Task: estimate the LAK on r2SCAN geometries result for an O atom (bonded to 4 In; 3.83 Å from the defect) at an O vacancy holding two H (charge +2; as one H on metal and a hydroxyl; the missing O was bonded to 2 In and 2 Ga; nearest metals Ga at 1.8 Å, In at 2.4 Å, Ga at 2.4 Å, In at 2.4 Å and Ga at 3.4 Å) in amorphous InGaO_x (In/Ga = 3/1) (remark: such values missed their lab check; a learned potential made the glass).
Answer: NQCC C_Q for ¹⁷O -2.30 MHz